Calculated properties

Al2O3–HfO2–SrO glass (63.9 mol% Al2O3, 19.7 mol% HfO2, 16.4 mol% SrO) by r²SCAN+rVV10 (remark: a learned potential made the glass) => density ρ 4.135 g/cc, Young modulus 127 GPa, mean cationic coordination number ⟨CN⟩ 4.90, mean bond distance 1.957 Å, energy of formation -3.31 eV atom⁻¹
Fe80P20 glass by DFT (r2SCAN) (remark: a learned potential made the glass) => density ρ 7.114 g/cc, mean coordination 12.2, mean bond distance 2.570 Å, energy of formation -0.102 eV atom⁻¹
(GeO2)0.371(TiO2)0.227(Nb2O5)0.031(TeO2)0.371 glass by r²SCAN+rVV10 (remark: a learned potential made the glass) => density ρ 4.699 g/cc, Young modulus 62.8 GPa, mean cationic coordination number ⟨CN⟩ 4.51, mean bond distance 1.877 Å, energy of formation -1.91 eV atom⁻¹
melt-quenched amorphous Zr0.38Nb0.33Hf0.29O2.165 by r²SCAN+rVV10 (remark: a learned potential made the glass) => density ρ 6.236 g/cc, Young modulus 119 GPa, mean cationic coordination number ⟨CN⟩ 6.29, mean bond distance 2.077 Å, energy of formation -3.39 eV atom⁻¹
In2O3-ZnO glass (molar ratio 72.4:27.6) by r²SCAN+rVV10 (remark: a learned potential made the glass) => density ρ 6.668 g/cc, Young modulus 102 GPa, mean cationic coordination number ⟨CN⟩ 5.32, mean bond distance 2.135 Å, energy of formation -1.73 eV atom⁻¹
Ge31As26P12Se31 glass (at.%) by r²SCAN+rVV10 (remark: a learned potential made the glass) => density ρ 4.524 g/cc, Young modulus 33.6 GPa, mean coordination 3.02, mean bond distance 2.428 Å, energy of formation -0.0159 eV atom⁻¹
amorphous Si57Ca17Al14Ti12 oxide by r²SCAN+rVV10 (remark: a learned potential made the glass) => density ρ 2.650 g/cc, Young modulus 73.0 GPa, mean cationic coordination number ⟨CN⟩ 4.49, mean bond distance 1.861 Å, energy of formation -3.12 eV atom⁻¹
SnO2–Ga2O3–In2O3 glass (75 mol% SnO2, 17.5 mol% Ga2O3, 7.5 mol% In2O3) by r²SCAN+rVV10 (remark: a learned potential made the glass) => density ρ 6.389 g/cc, Young modulus 129 GPa, mean cationic coordination number ⟨CN⟩ 5.55, mean bond distance 2.038 Å, energy of formation -1.82 eV atom⁻¹
(SiO2)0.762(CaO)0.18(Y2O3)0.058 glass by r²SCAN+rVV10 (remark: a learned potential made the glass) => density ρ 2.768 g/cc, Young modulus 71.1 GPa, mean cationic coordination number ⟨CN⟩ 4.57, mean bond distance 1.890 Å, energy of formation -3.14 eV atom⁻¹
Sb29S71 glass (at.%) by r²SCAN+rVV10 (remark: a learned potential made the glass) => density ρ 3.580 g/cc, Young modulus 19.7 GPa, mean bond distance 2.412 Å, energy of formation -0.102 eV atom⁻¹
amorphous Co82Zr13B5 by DFT (r2SCAN) (remark: a learned potential made the glass) => density ρ 8.340 g/cc, mean coordination 12.2, mean bond distance 2.573 Å, energy of formation 0.0108 eV atom⁻¹
Zr0.65Hf0.35O1.22N0.52 glass by r²SCAN+rVV10 (remark: a learned potential made the glass) => density ρ 7.174 g/cc, Young modulus 154 GPa, mean cationic coordination number ⟨CN⟩ 6.24, mean bond distance 2.150 Å, energy of formation -3.04 eV atom⁻¹